r²SCAN+rVV10 gives centrosymmetric orthorhombic (Pbcn) HfO2 with Gd dopants on 6.25% of the metal sites and dopant-compensating vacancies on 1.56% of the O sites (film constrained in plane to the (111) net of the polar phase, biaxially strained by +2%, own lowest-energy orientation, alloy modeled by one Hf30Gd2O63 SQS) a mean Gd charge state from Bader partitioning, positive for electron loss of 2.22 e, a mean Hf charge state from Bader partitioning, positive for electron loss of 2.73 e and a mean O charge state from Bader partitioning, positive for electron loss of -1.37 e.